Calculations on PdSeS [Pca21] (+3% uniaxial strain along [010]) with rev-vdW-DF2 yield a cell length a of 5.648 Å, a length of lattice vector c of 5.754 Å, a density ρ of 5.843 g/cc, a mean distance to the closest neighbouring atom of 2.301 Å, a minimum first-shell distance around Pd of 2.351 Å and a longest Pd bond length in the first coordination shell of 2.471 Å.